Computed values

According to DFT (PBEsol), a neutral Cu-on-Y antisite in Y2AuCuSb4 in P-4m2 (32-atom cell) has a density of states N(E) averaged over approximately EF ± 0.4 eV of 0.346 states/eV per atom.
At the DFT (PBEsol) level, CuNi in No. 187 (remark: doubtful) shows a density of states N(E) averaged over approximately EF ± 0.4 eV of 1.086 states/eV per atom.
At the DFT (LDA) level, Co₆TiSi₅Ge in No. 187 shows a density of states N(E) averaged over approximately EF ± 0.4 eV of 0.682 states/eV per atom.
At the DFT (PBE) level, NiCoSi in No. 62 (remark: doubtful) shows a density of states N(E) averaged over approximately EF ± 0.4 eV of 0.726 states/eV per atom.